{"formula": "zinc-blende CdTe", "sg": "F-43m", "case": "Co on Cd's site", "xc": "HSE06", "nearest-neighbour Co–Te distance, charge state 0 [Å]": 2.67, "off-center distance of the Co dopant, charge state 0 [Å]": 0.05}